First-principles data

crystal & symmetry & case & method & result \\
\hline
O$_{3}$V & C2/m & phosphorus dopant on an oxygen site (site 3 of 6), 8.33% P doping & r2SCAN+D3(BJ) & mean distance from the doped site to its nearest neighbour 1.521 Å; change in volume per atom -12.58 % \\
Zr3C2 & R-3m & (11-20) surface, 9.9 Å film & PBEsol & density of states within about 0.2 eV of the Fermi level 0.655 states/eV per atom \\